Calculated properties

Within HSE06+D3, AsNS2F6 [C2/m] (at 2 GPa) is found to have a longest As bond length in the first coordination shell of 1.741 Å and a volume strain εV of -10.26 %. Within PET-OMAD-S (machine-learned potential), Ni₂Ge [P6₃/mmc, hexagonal] (+0.8% uniaxial deformation along [112̄0]) is found to have a ΔE vs. the undeformed cell of 0.309 meV atom⁻¹ and a uniaxial stress (tension positive) of 1.081 GPa.